Computed values

BaPbLaFeO6 (Pc)
functional: r²SCAN+U
formation energy: -2.37 eV per atom

Rb2GeAs2 (Ibam)
functional: r²SCAN+rVV10
shear modulus: 9 GPa
Young's modulus: 23 GPa